Calculated properties

Calculations on the gas-phase dissociation NiCpF⁺ → NiCp⁺ + F with ωB97M-V//ωB97X-D3(BJ) (remark: not checked against measurements; spin-contaminated) yield a dissociation energy at 0 K of 3.30 eV.

Calculations on the reaction Si-N + NH3 → Si-NH2 + H-N of one molecule with one Si-N bond in amorphous SiOCN (hydrogen content 11 at.%, cell composition Si40O40N18C10H14) (mean from a sample of 3 typical bonds) with rev-vdW-DF2 on r²SCAN+rVV10 geometries (remark: the same calculation in r2SCAN+rVV10 missed its lab check on reaction energies; the glass is a bond-switching model; at some sites the attacked bond doesn't fully break) yield a reaction energy (from the free gas and the empty glass, negative if favourable) of 1.50 eV.

Calculations on a top Si atom (originally bonded to 3 O and 1 F) on F-covered amorphous SiO2 (4.1 F atoms/nm²) (in-plane supercell area: 1.45 nm2) with r²SCAN+rVV10 (remark: one patch of a glass that a learned potential made) yield a Bader charge of the Si atom of 3.37 e and a length of the Si atom's shortest bond to the surface of 1.61 Å.

With scalar-relativistic Hartree-Fock, we obtain for a free pair of neutral arsenic and tungsten atoms (lowest-energy electronic solution found, classical scattering integral over the repulsive part of the pair potential, energy as ECM) (remark: not checked against measurements) a momentum-transfer cross section (at 100 eV) of 4.82 Å², a momentum-transfer cross section (at 300 eV) of 3.04 Å², a momentum-transfer cross section (at 1000 eV) of 1.70 Å² and a momentum-transfer cross section (at 3000 eV) of 0.953 Å².

Calculations on the cell's unreacted Ge-H bonds (8, held in place) around the step Ge-H* + HfCl4 → Ge-HfCl3* + HCl on hydrogen-terminated germanium (111) with one hydrogen atom on every surface atom (slab model with a cell area of 1.2 nm²) with PBEsol Born charges (remark: not checked against measurements; rough, from few k-points) yield a summed infrared intensity of their stretches (before the step, field normal to the surface) of 188 km/mol.

Calculations on a free pair of neutral tellurium and lead atoms (state: lowest found, energy reference: free atoms) with scalar-relativistic PBE0 (remark: not checked against measurements) yield an interaction energy (0.9 Å apart) of 589.1 eV, an interaction energy (1 Å apart) of 373.4 eV and an interaction energy (1.1 Å apart) of 238.5 eV.

With r2SCAN, we obtain for polar orthorhombic (Pca21) ZrO2 with La on 6.25% of the cation sites, Ge on 3.12% of the cation sites and compensating vacancies on 1.56% of the O sites (stress-free, one quasi-random Zr29La2GeO63 cell, uniform polarization reversal with oxygen crossing the cation planes, through Pbcm) (remark: not checked against measurements) a switching barrier of 138.7 meV per formula unit, an energy of the reversed state relative to the start, with the dopants left in place of 13.7 meV per formula unit and a spontaneous polarization (half the charge switched along c) of 73.8 μC/cm².

With r²SCAN+rVV10//rev-vdW-DF2, we obtain for the reaction step from RhCl(CO)2* and BH2* to Rh(CO)2* and BH2Cl* on the Rh(111) facet (remark: the same calculation in rev-vdW-DF2 missed its lab check; the slab's lower magnetic state isn't used) an activation barrier from the separately adsorbed reactants of 0.70 eV.

With r²SCAN+rVV10, we obtain for the etch step NF3(g) → F (on 1 Ru) + NF2 (on 1 Ru) (NF3 breaking its N-F bond) on bare RuAl(110) surface (in-plane supercell area: 1.00 nm2) (remark: r2SCAN+rVV10's magnetism here may be an artefact) a zero-point correction to the adsorption energy before reaction of -0.03 eV and a zero-point correction to the reaction energy (from the separated reactants to the product) of -0.03 eV.

Calculations on Nb on Al's site in B2 NiAl in Pm-3m with PBEsol (remark: not checked against measurements) yield a change in formation energy at a hydrostatic volume change of -1.5% of 109 meV, a change in formation energy at a hydrostatic volume change of +1.5% of -103 meV, a change in formation energy at -2% biaxial strain in the (001) plane of 109 meV, a change in formation energy at +2% biaxial strain in the (001) plane of -82 meV, a change in formation energy at -1% strain under uniaxial stress along [100] of 16 meV and a change in formation energy at +1% strain under uniaxial stress along [100] of -14 meV.

Calculations on the gas-phase reaction [BF3]2 → 2 BF3 with PBE0-D3(BJ) (remark: not checked against measurements; the dimer is a loose pair) yield a dissociation enthalpy at 298 K of 2.9 kJ/mol and a reaction entropy at 298 K and 1 bar of 108 J/(mol K).

With ωB97M-V//ωB97X-D3(BJ), we obtain for the vapor-phase conversion of SiCl4 and SiH2I2 into SiCl3I and SiH2ClI by exchange of ligands a Eckart tunneling factor at the highest transition state (100 °C) of 1, a Eckart tunneling factor at the highest transition state (200 °C) of 1, a Eckart tunneling factor at the highest transition state (300 °C) of 1 and a Eckart tunneling factor at the highest transition state (400 °C) of 1.

With RPBE//r²SCAN+rVV10, we obtain for the reaction Co(CO)3(NO) → Co(CO)3* + NO* on Cu(111) (clean surface) (0.88 nm² periodic slab model) (remark: not checked against measurements; a structure isn't fully relaxed) a reaction energy (from the separated reactants to the adsorbed products) of 0.70 eV.

With HSE06, we obtain for a trivalent germanium center (three Ge-Ge back bonds) plus added fluorine near the (001) Ge/HfO2 boundary (0.4 Å into the germanium from its upper (001) interface with HfO2 (interface 1)) (remark: one site in one model; the site was built around H, so may be tight; a lower structure may be missing; not checked against measurements) a passivation reaction energy (negative if exothermic) exchanging atoms with F2 molecules (Fermi level at mid-gap of Ge) of -3.93 eV and a passivation reaction energy (negative if exothermic) from HF, releasing 1/2 H2 (Fermi level at mid-gap of Ge) of -1.03 eV.

With PBEsol, we obtain for magnesium- and tantalum-codoped wurtzite AlN, with 16.7% and 8.33% of cation sites occupied, respectively ((0001) film, +1% epitaxial strain, one Al36Mg8Ta4N48 SQS supercell) (remark: the same calculation in HSE06 missed its lab check) a calculated band gap (counting any defect levels) of 2.1 eV.

Calculations on the GaN(10-10)-supported Sn_4 cluster (bare support) (without surface reaction) with r²SCAN+rVV10 (remark: this method missed its lab check) yield an energy of the heaped or upright form less the flat-lying form of 1.43 eV.

Calculations on the surface reaction SiH3SiHSiH3(a) → SiH3SiH(a) + SiH3(a) over Si-terminated IrSi(011) (axes b < a < c) with harmonic transition-state theory on optB88-vdW//rev-vdW-DF2 (remark: the same calculation in rev-vdW-DF2 missed its lab check on barriers; an adsorbate has partly split) yield a log10 of the forward rate constant in s⁻¹ (200 °C) of 5.7, a log10 of the forward rate constant in s⁻¹ (300 °C) of 6.8 and a log10 of the forward rate constant in s⁻¹ (400 °C) of 7.6.

Calculations on a surface O atom (bonded to Si; accepting an H bond from O; 0.1 Å above the adsorbate-free surface's top heavy atom) beside reacted 1,3-dimethylimidazol-2-ylidene (turned into C5H9N2 (with H from the slab, with no bond to the surface)) on (2×1)-reconstructed Si(100) surface with one Si–OH and one Si–H per dimer, all Si–OH on the same side of the row (at a coverage of 0.85/nm²) with r²SCAN ΔSCF on r²SCAN+rVV10 geometries (remark: other products may be lower) yield a core-level O 1s binding energy (from the vacuum level of the adsorbate-free surface, calibrated to one measured line) of 533.46 eV.

With r²SCAN on r²SCAN+rVV10 geometries, we obtain for N impurity replacing O at the 180° DW on (100) in the polar o-phase (Pca2_1) of HfO2 (with the tetragonal pattern reversed and the polar layers in register, charge -1, defect at (0.25, 0.75, 0.25) of the non-polar parent's cell, 3-fold O site, one defect per 51 Å² of wall, wall moving with oxygen crossing the cation plane) (remark: not checked against measurements) a barrier for the same area of wall without the defect of 0.090 eV.

Calculations on gaseous Ni(CO)2(PH3)⁻ (doublet, anion of: dicarbonyl(phosphine)nickel) with ωB97X-D3(BJ) yield a zero-point energy of 1.150 eV.

With ωB97M-V//ωB97X-D3(BJ), we obtain for the gas-phase ion-pair formation e⁻ + Zr(NMe2)(OH)3 → Zr(OH)3⁺ + NMe2⁻ + e⁻ (remark: not checked against measurements) a thermochemical threshold energy at 0 K of 9.50 eV.

With r2SCAN, we obtain for GaP in F-43m ([111] tensile deformation with full transverse and shear relaxation) a transverse strain (perpendicular to the load and to [1-10], at 15% tensile strain) of -1.4 % and a transverse strain (perpendicular to the load and to [1-10], at 17.5% tensile strain) of -1.3 %.

With PBEsol, we obtain for hcp Ru(0001) / 12.3 B atoms nm⁻² / hcp Ru(0001) (bottom-up layer sequence, 0° between close-packed rows) (remark: the same calculation in r2SCAN missed its lab check; an idealized interface; the parted faces rebuild) a work of separation (at the weakest cut) of 5.92 J/m².

With ωB97M-V without VV10//ωB97X-D3(BJ), we obtain for gaseous HfCl3(Me-amd) (name: trichloro(N,N'-dimethylacetamidinato)hafnium) (remark: not checked against measurements) a mean static electronic polarizability of 21.6 Å³.

Calculations on 4H-type GdScO3 (fully optimized at 0 GPa) with r²SCAN+rVV10 (remark: not checked against measurements; the 4H hexagonal cell's phonons weren't tested) yield an energy relative to the perovskite phase of 584.1 meV per formula unit.

Calculations on an In atom (neighbours O at 2.08, 2.14, 2.19, 2.19, 2.22 and 2.38 Å; nearest metal Zn at 3.18 Å) in amorphous In-Ga-Zn oxide (In:Ga:Zn = 2:1:1) (defect-free, quenched sample 1) with HSE06 ΔSCF on r²SCAN geometries (remark: not checked against measurements; a learned potential made the glass) yield a core-level In 3d binding-energy shift (relative to its element's mean in the defect-free film) of -0.27 eV.

Calculations on gaseous Ga(EtCp) (name: (ethylcyclopentadienyl)gallium) with B2GP-PLYP-D3(BJ)//ωB97X-D3(BJ) (remark: not checked against measurements) yield a vertical ionization energy of 8.46 eV and an adiabatic ionization energy of 7.82 eV.

With transition-state theory on optB88-vdW//r²SCAN+rVV10 (no better than guessing on published processes), we obtain for the initial uptake of MoCl5 after the inhibitor (dimethylamino)trimethylsilane (100 Pa; a layer with a one-molecule gap in each cell wherever it stays) on adsorbate-free W(110) against non-crystalline Si3N4 with 4.3 NH2 and 4.3 NH per square nanometre (under 10 Pa of precursor) (remark: r2SCAN+rVV10 missed its lab check on sticking probabilities; first steps on ideal surfaces, not a film's selectivity; one patch of a glass that a learned potential made; the slab has a lower form; this approach missed its lab check on selectivity; uptake on Si3N4 may be too high; uptake on W(110) may be too high) a log10 of the uptake rate on W(110) over that on Si3N4 (250 °C) of 0.0, a log10 of the uptake rate on W(110) over that on Si3N4 (400 °C) of 0.0 and a log10 of the uptake rate on W(110) over that on Si3N4 (550 °C) of 0.4.

With PBE0-D3(BJ)//ωB97X-D3(BJ), we obtain for gaseous Rh(EtCp)(cod) (name: (1,5-cyclooctadiene)(ethylcyclopentadienyl)rhodium) (remark: not checked against measurements) a vertical ionization energy of 6.75 eV and an adiabatic ionization energy of 6.35 eV.

With r²SCAN on PBEsol geometries, we obtain for vacancies created by randomly removing Ti atoms in TiSi2 in Cmcm (3.0 defects per 100 lattice sites, i.e. 9% of the Ti sublattice) a rough share of the projected density of states at the Fermi level (on Ti) of 80 % and a rough share of the projected density of states at the Fermi level (on Si) of 20 %.

Calculations on a Ga atom (bonded to 4 O; 3.22 Å from the defect) at an O vacancy holding one H (charge +1; as H on metal; the missing O was bonded to 1 In and 2 Ga; nearest metals Ga at 2.1 Å, Ga at 2.5 Å, In at 3.1 Å, Ga at 3.2 Å and Ga at 3.6 Å) in amorphous oxide of In and Ga in the atomic ratio 2:1 with r2SCAN (remark: not checked against measurements; a learned potential made the glass; without the cell's charged background, about 0.2 eV higher per unit of positive charge; with the core hole its sign may differ) yield an initial-state Ga 1s binding-energy shift (relative to its element's mean in the defect-free film) of 0.11 eV and an initial-state Ga 1s binding-energy shift (relative to the same atom without the defect) of 0.05 eV.

With r²SCAN+rVV10, we obtain for near-interface Si dangling bond (back bonds: 2 N, 1 O) in Si2N2O on Si(001) (3.5 Å into the amorphous Si2N2O from interface 1, total charge 0, reaction: Si• + HCl → Si-Cl + H) (remark: one path at one site in one model; an end point may not be fully relaxed; the path dips below its start; not checked against measurements) an energy of the initial state relative to the neutral dangling bond alone and HCl in the gas of 0.67 eV.